With r²SCAN, we obtain for Th2Al (space group No. 140) an imaginary part of the interband dielectric function at 0.5 eV of 119, an imaginary part of the interband dielectric function at 0.75 eV of 92, an imaginary part of the interband dielectric function at 1 eV of 79, an imaginary part of the interband dielectric function at 1.25 eV of 61, an imaginary part of the interband dielectric function at 1.5 eV of 42 and an imaginary part of the interband dielectric function at 2 eV of 28.
Calculations on CeCuOTe (space group No. 11) with r²SCAN yield a shear elastic modulus of 30.1 GPa, an elastic modulus of 79.3 GPa, a lateral contraction ratio ν of 0.32, a calculated density of 7.20 g/cc, a K of 70.1 GPa and a universal anisotropy factor AU of 0.83.
Calculations on Zn2MnPd2O8 (space group No. 12) with r²SCAN yield a hole effective mass mh* normal to the (001) plane of 1.9 m_e, an a-axis hole effective mass of 6.7 m_e and an effective mass of holes in the b direction of 14 m_e.
With r²SCAN, we obtain for LaYNi2P2 (space group No. 164) a distance between the nearest nickel and phosphorus atoms of 2.27 Å, a distance between the nearest yttrium and phosphorus atoms of 2.95 Å and a distance between the nearest lanthanum and nickel atoms of 3.07 Å.
With r²SCAN, we obtain for Mg4Zr (space group I4/mmm) a C_abs/V of a small sphere in water (400–700 nm) of 9.8 μm²/μm³ and a C_abs/V of a small sphere in water (700–1350 nm) of 3.1 μm²/μm³.
With r²SCAN+rVV10, we obtain for Y3Zr2Sb3 (space group No. 193) a ΔEf of -1.05 eV atom⁻¹.
Calculations on CaIrSiO6 (space group P-31c) with r²SCAN yield a ΔEf of -2.07 eV atom⁻¹.
Calculations on YRhSn2 (space group Cmcm) with r²SCAN yield an EFG tensor eigenvalue Vzz for Y of -4.06 ×10²¹ V/m², an asymmetry parameter η of the Y EFG tensor of 0.72, an EFG tensor eigenvalue Vzz for Rh of 4.25 ×10²¹ V/m², an asymmetry parameter η of the Rh EFG tensor of 0.61, an EFG tensor eigenvalue Vzz for Sn of 14.5 ×10²¹ V/m² and an asymmetry parameter η of the Sn EFG tensor of 0.57.
With r²SCAN+rVV10, we obtain for AsSeS (space group No. 4) an electron effective mass of 0.88 m_e.
With r²SCAN, we obtain for the 119Sn nuclear gamma resonance (NGR) spectrum of Cr2SnV3(PO4)6 (space group No. 1) a Sn isomer shift relative to CaSnO3 or SnO2 of -0.23 mm/s, a quadrupole splitting (QS) at the Sn site of 0.38 mm/s, an EFG tensor eigenvalue Vzz for Sn of -4.37 ×10²¹ V/m² and an asymmetry parameter η of the Sn EFG tensor of 0.59.
Calculations on Ca8IrPd2 (space group No. 8) with r²SCAN yield a plasma energy of 2.32 eV, an rms Fermi velocity ⟨v_F²⟩^(1/2) of 3.39 ×10⁵ m/s, a bulk resistivity × electron mean free path of 33.1 ×10⁻¹⁶ Ω m², a min. plasma freq. of 2.08 eV, a largest principal plasma frequency of 2.56 eV and a ρλ along the most favorable axis of 27.6 ×10⁻¹⁶ Ω m².
With r²SCAN, we obtain for RbFeH4 (space group No. 12) a distance between the nearest iron and hydrogen atoms of 1.53 Å and a distance between the nearest rubidium and hydrogen atoms of 2.76 Å.